First-principles data

We ran r²SCAN+SOC on WSnO5 (Pmc21) (uniaxial strain ∥ [001]: -2%) and found that its calculated smallest direct gap is 1.950 eV.